{"compound": "willemite-II Si3N4", "system": "N_i⁰ center, periodic cell with 28 atoms", "method": "B3LYP", "theoretical HOMO-LUMO gap [eV]": 2.469, "total spin magnetic moment of the cell [μB]": 1, "maximum local spin moment [μB]": 0.337}
{"compound": "ordered Cd0.5Hg0.5Te", "space_group": "P-4m2", "method": "Stillinger-Weber (force field)", "volume per atom [Å3/atom]": 34}
{"compound": "GeSiCSn(11-20)", "space_group": "P3m1", "system": "thickness t = 7.4 Å", "method": "PBEsol", "ionisation energy [eV]": 4.6}
{"compound": "ordered Ge1.5Si1.5N4", "space_group": "Pm", "system": "Se_N center (site 6 of 8), substitution level 1/16", "method": "PBE", "theoretical largest Eg near the Fermi energy [eV]": 1.407, "theoretical HOMO-LUMO gap [eV]": 0.000}